Calculated properties

Formula	Space group	Theory	Result
Pt2ZrIn	Pmmn	r²SCAN	ΔEf -0.91 eV/atom
MgTa₂Rh₃Sb₃	Cc	r²SCAN	cell volume per atom 19.6 Å³ per atom
Ti₄C₂As	Cmcm	r²SCAN	closest Ti–C contact distance 2.10 Å; closest Ti–As contact distance 2.51 Å
Ca(HSeO₄)₂·H₂O	P2₁/c	r2SCAN+rVV10	closest H–O contact distance 0.98 Å; closest Se–O contact distance 1.61 Å; closest Ca–O contact distance 2.33 Å